F6 In1 Na1 Tl2 (space group I4/m, #87)
functional: LDA
atomic volume: 15.1 Å3/atom

LaInSe2 (space group R-3m)
functional: r²SCAN
lowest optical-branch frequency at the BZ center (negative for an imaginary mode): 40.76 cm^-1